Calculated properties

CoMo₄Ni₂Pt in P4/mmm was studied in vdW-DF (remark: doubtful: it includes the strain energy of another functional's geometry), where its heat of formation equals 0.00 eV/atom.